r2SCAN predicts that H_i in AlTa2C in P63/mmc (lowest-energy site, H coordinated by 3 Al and 2 Ta, relative to gas-phase H2) (remark: not checked against measurements) has an E_sol (no ZPE) of 0.39 eV and a solution energy E_sol including zero-point energy of 0.40 eV.

PBEsol on r2SCAN geometries predicts that Mo_Ti in pentatitanium trisilicide in P63/mcm (lowest-energy inequivalent site) (remark: not checked against measurements) has a dissolution energy of Mo with elemental bulk Mo and Ti as reference states of 0.15 eV.

HSE06 on r2SCAN geometries predicts that an extra In atom in amorphous SiOCN with 11% H (charge 0, mean over cells' lowest sites) (remark: not checked against measurements; the glass is a bond-switching model) has a formation energy with μ_In set to the energy of an isolated In atom of -0.58 eV.

r2SCAN+rVV10 on r2SCAN geometries predicts that interstitial La in amorphous SiBCN containing 8% H (net charge +1, Fermi energy at midgap, cell average over ground-state sites) (remark: not checked against measurements; the glass is a bond-switching model; the guest binds to a flaw of the glass in some cells; the glass settled further in some cells) has a dissolution energy relative to bulk La of -3.61 eV and a formation energy with μ_La set to the energy of an isolated La atom of -7.83 eV.

PBE0-D3(BJ) on r2SCAN+rVV10 geometries gives one NH3 molecule in ordinary-density a-SiO2 constructed with a bond-switching algorithm (min.-energy site, 1 cell, d(center–nearest atom) = 2.28 Å in pristine glass, min. contact d(N···Si) = 2.01 Å) (remark: not checked against measurements; the glass is a bond-switching model) an insertion energy (from the gas phase, negative when bound) of -0.65 eV.

r2SCAN+rVV10 on r2SCAN geometries predicts that interstitial In in a bond-switching model of normal-density amorphous SiO2 (net charge +2, Fermi energy at midgap, cell average over ground-state sites) (remark: not checked against measurements; the glass is a bond-switching model) has a dissolution energy relative to bulk In of 3.48 eV and a formation energy with μ_In set to the energy of an isolated In atom of 0.84 eV.

PBE0-D3(BJ) on r2SCAN+rVV10 geometries predicts that one He atom in P2O5-SiO2 glass with an atomic ratio Si:P of 8:1 (model composition Si32P4O74) (min.-energy site, 1 cell, d(center–nearest atom) = 3.04 Å in pristine glass, min. contact d(He···O) = 3.05 Å) (remark: not checked against measurements; the glass is a bond-switching model) has an insertion energy (from the gas phase, negative when bound) of -0.05 eV.

PBEsol on rescaled r2SCAN geometries predicts that B trapped at a vacancy of Al in RhAl in Pm-3m (B next to 4 Rh and 1 Al, including the vacancy's formation, B taken from B2H6 with release of H2, removed Al referred to the pure element) (remark: not checked against measurements) has an E_sol (no ZPE) of 3.06 eV and a solution energy including r2SCAN zero-point energy of 2.70 eV.

r2SCAN+rVV10 predicts that one N2 molecule in a-AlN (min.-energy site, 1 cell, d(center–nearest atom) = 2.49 Å in pristine glass, min. contact d(N···Al) = 2.07 Å) (remark: not checked against measurements; a learned potential made the glass; for the intact gas, which may also react with the glass; the gas is partly an ion, which semilocal DFT favours) has an insertion energy (from the gas phase, negative when bound) of 1.45 eV and a zero-point energy correction to the solution energy of 0.07 eV.

r2SCAN predicts that an extra Zn atom in organosilicate glass (SiCOH) with one methyl group to each Si (charge +2, Fermi level at mid-gap, mean over cells' lowest sites) (remark: not checked against measurements; the glass is a bond-switching model) has a dissolution energy relative to bulk Zn of 3.83 eV and a formation energy with μ_Zn set to the energy of an isolated Zn atom of 2.36 eV.

r2SCAN gives Pt_N in dititanium nitride in P42/mnm (remark: not checked against measurements) an E_sol(Pt) vs. bulk Pt and N2 of 6.65 eV.

optB86b-vdW on r2SCAN geometries gives Si_C in titanium carbide in Fm-3m (element-rich limits at μ_i = μ_i(pure element) or where a vacancy formation energy reaches zero, other compounds neglected) (remark: not checked against measurements) a heat of solution of bulk silicon at the Ti-rich limit of 2.42 eV and a heat of solution of bulk silicon at the C-rich limit of 3.28 eV.